First-principles data

When NaLiBi (space group #59) is calculated with r2SCAN+rVV10, the energy of formation is -0.52 eV/atom.

We ran r²SCAN on NaLa2TaO6 (space group P21/c) and found that its density is 6.93 g/cm³, its energy above competing phases is -5 meV/atom and its cohesive energy is 6.73 eV/atom.

When LuMn2Ge2 (space group I4/mmm) is calculated with r²SCAN, the energy of formation is -0.50 eV/atom.

We ran HSE06 on Sr3WO6 (space group #14) and found that its net moment is 0.00 μB/atom.

We ran r2SCAN+rVV10 on the (10-11) surface of KScS2 (space group R-3m) and found that its surface energy is 0.68 J/m2.

We ran an optimally tuned hybrid (PBE-based) on ZnMo2O7 (space group #4) and found that its tuned share of exact exchange at short range is 23.5 % and its spread of the Wannier function that it's tuned on is 1.04 Å².

When NdSmS3 (space group #62) is calculated with HSE06, the volume is 23.2 Å³/atom.

We ran r2SCAN+U on Mg2MnSbO6 (space group #1) and found that its theoretical band gap is 1.48 eV.

When Ge2Te3 (space group C2/m) is calculated with r2SCAN+D4, the energy of formation is -0.01 eV/atom.

We ran r²SCAN on Mg2HgTe3 (space group #9) (remark: no self-trapped carrier was found) and found that its hole self-trapping energy is 0.00 eV.

When beta-CaB4O7 is calculated with a calculation of effective masses (r2SCAN on HSE06's structure, without spin-orbit coupling), the holes' distance to the next band at their edge is 0.00 eV.

We ran r²SCAN on Zr5ZnPb3 (space group P63/mcm) and found that its volume is 22.0 Å³/atom.

When Ti on Ta's site in Ca4Ta6O19 (space group I23) is calculated with r2SCAN, against HSE06's band edges, the defect's donor level, below the conduction-band bottom is 3.08 eV, the defect's acceptor level, above the valence-band top is 1.20 eV and the defect's deepest level, from the nearer band edge is 1.20 eV.

When NiZnGa4 (space group I4/mcm) is calculated with PBEsol, the density is 7.39 g/cm³, the energy above competing phases is 3 meV/atom and the states at Fermi level is 0.33 per eV per atom.

When Ba3InAs3 (space group #64) is calculated with HSE06, the theoretical band gap is 1.09 eV.

We ran r²SCAN on rhombohedral AgSbTe2 and found that its energy of formation is -0.10 eV/atom. As measured, AgSbTe2 (Fm-3m) has a formation enthalpy of -44.5 kJ/mol (298 K, EMF).